Formula  Space group  Functional  Remark  Formation energy from the elements [eV/atom]  experimental value
tungsten titanium molybdenum telluride (W₂TiMoTe₈)  P3m1  OFR2  doubtful: it includes the strain energy of another functional's geometry  -0.29  -
MgCdS2  P3m1  LAK  -  -1.32  -
intermetallic WMn₂Pt  P4/mmm  HSE06  doubtful: it includes the strain energy of another functional's geometry  0.24  -
intermetallic SrAg₅Cd  I4̄m2  SevenNet-l3i5 (machine-learned potential)  -  -0.19  -
Ti₄N₂PSe  P6̄m2  PBEsol  -  -1.56  -
Au₄Se₄Br₃Cl  P1  PBEsol+SOC  doubtful: it includes the strain energy of another functional's geometry  -0.16  -
hafnium platinum silicide (Hf₂PtSi₂)  Immm  r2SCAN+rVV10  -  -1.01  -
BiSb₃STe₅  Pm  r2SCAN+D3(BJ)  -  -0.19  -
SnGe₂S₆  Fdd2  LDA  doubtful: it includes the strain energy of another functional's geometry  -0.39  -
H₂InCl₅  P1  PBEsol+D3(BJ)  -  -0.87  -
Zn3Sn  R-3m  LDA  doubtful: it includes the strain energy of another functional's geometry  0.16  -
pyrophyllite dehydroxylate (Al₂Si₄O₁₁)  -  r2SCAN+rVV10  -  -3.10  -
ordered W₀.₂₅Mo₀.₇₅N  Pmm2  HSE06  doubtful: it includes the strain energy of another functional's geometry  -0.20  -
ZnSiO3  Amm2  RPA@r2SCAN  -  -2.44  ZnSiO3 (phase not stated): formation enthalpy = -306.95 kcal/mol (298 K)
Re₃S₃SeTe₂  Cm  LDA  doubtful: it includes the strain energy of another functional's geometry  -0.24  -
silver indium tin oxide (AgInSnO₄)  I4̄  r2SCAN+D3(BJ)  doubtful: it relaxed to a cell whose proportions differ from the given one's by over 8%  -1.18  -
intermetallic WRh₂  Cmcm  PBEsol  -  -0.27  -
calcium zinc germanide (CaZnGe)  P4/nmm  HSE06  -  -0.52  -
PbFCl-type lanthanum fluorosulfide  -  r²SCAN  -  -3.49  -
tantalum aluminum silicide (Ta₂Al₃Si)  Fmmm  r2SCAN+SOC  -  -0.02  -
intermetallic Rh₂CuV  Fm3̄m  RPA@r2SCAN  -  -0.30  -
ordered K₀.₇₅Na₀.₂₅Cl  Cmmm  LDA  doubtful: it includes the strain energy of another functional's geometry  -2.05  -
rubidium platinum hydride (Rb₂PtH₄)  I4/mmm  PET-MAD-S 1.6 (machine-learned potential)  -  -0.45  -
WPt3  Pmmm  optB86b-vdW  doubtful: it includes the strain energy of another functional's geometry  -0.24  -
In2Ga2AlP5  R3m  r2SCAN+D3(BJ)+SOC  -  -0.46  -
intermetallic TaNi₃  Pm3̄n  LDA  -  -0.31  -
zirconium rhenium silicide (ZrReSi)  P6̄2m  PBEsol  -  -0.82  -
Nb8AsP7  Cmm2  r2SCAN+SOC  -  -1.07  -
Mg6AlIn  P4/mmm  PET-OMat-S (machine-learned potential)  -  -0.03  -
Au4Pb4Bi3Sb  P-43m  HSE06  -  -0.05  -
ordered InP₀.₈As₀.₂  Imm2  PET-OMat-S+D3(BJ) (machine-learned potential)  -  -0.18  -
intermetallic NbV₂Au₉  P3̄m1  optB86b-vdW  doubtful: it includes the strain energy of another functional's geometry  0.14  -